First-principles data

Crystal, Case, Theory, Remark, Result
SiH3OC(CH3)(CHC(CH3)(O))* on mixed Ni/Si-terminated NiSi(111), -, rev-vdW-DF2, "a lower, chelated state may have been missed", shortest bond from adsorbate O to surface Si 1.71 Å; shortest bond from adsorbate C to surface Si 1.99 Å; longest C-C bond length within the adsorbate 1.53 Å; longest C-O bond length within the adsorbate 1.51 Å; O-Si bond length within the adsorbate 1.71 Å; longest Si-H bond length within the adsorbate 1.49 Å
atomic O adsorbed on α-cristobalite SiO2(101) with 4.9 Cl per nm², coverage of 0.61 nm⁻², r²SCAN+rVV10, "at best metastable, as a reacted form is lower in r2SCAN+rVV10; a bond of the surface opens", shortest bond from adsorbate O to surface Si 1.65 Å; shortest bond from adsorbate O to surface O 1.50 Å